Simulation summary

BaF<sub>2</sub>O<sub>7</sub>Si<sub>2</sub>Y<sub>2</sub> (P-1, No. 2), Ba-site vacancy, in the growth that favours it most by r2SCAN with HSE06 band edges -> formation energy ΔE<sub>f</sub> with the Fermi level at the center of the bandgap 0.33 eV
Cu2CdGeSe4 (Pmn21), Li on Cd's site, in the growth that favours it most by r2SCAN with HSE06 band edges -> formation energy ΔE<sub>f</sub> with the Fermi level at the center of the bandgap 0.22 eV
scheelite-type barium molybdate(VI), O interstitial, in the growth that favours it most by r2SCAN with HSE06 band edges -> formation energy ΔE<sub>f</sub> with the Fermi level at the center of the bandgap 2.29 eV
InAsS3 (Pnma), As vacancy, in the growth that favours it most by r2SCAN+rVV10 with HSE06 band edges (remark: further charges may be stable) -> formation energy ΔE<sub>f</sub> with the Fermi level at the center of the bandgap 0.76 eV